Zr₂CuGe₄ (Cmcm) by r2SCAN -> mean Bader charge on zirconium atoms 1.50 e, mean Bader charge on copper atoms -0.17 e, mean Bader charge on germanium atoms -0.71 e